First-principles data

| Formula | Symmetry | Method | Bulk modulus B0 [GPa] |
|---|---|---|---|
| LaRh3Cu2 intermetallic | P6/mmm | r2SCAN+rVV10 | 161 |
| Sc4P3Te | R-3m | DFT-r2SCAN | 92 |
| SrYBiSe4 (strontium yttrium bismuth selenide) | P2/m | r2SCAN+rVV10 | 43 |
| Zn6GeSi2Se12 | I-42m | DFT-r2SCAN | 42 |
| Sc5Pb3 intermetallic | P6_3/mcm | r2SCAN+rVV10 | 76 |
| Ni2InGe (nickel indium germanide) | P2_1/m | DFT-r2SCAN | 124 |
| SO2 | Aea2 | r2SCAN+rVV10 | 12 |
| Sr2SmSbO6 | P21/c | DFT-r2SCAN | 141 |